Simulation summary

Crystal, System, Functional, Remark, Quadrupole coupling C_Q of ¹⁷O [MHz], Field-gradient asymmetry η
"InGaZnO₄ (amorphous, low density, 5.53 g/cm³)", "O atom (bonded to 1 In, 1 Ga and 1 Zn at 1.80 to 2.17 Å), quenched sample no. 4, free of defects", DFT-r2SCAN, such values missed their lab check; a learned potential made the glass, 4.75, 0.69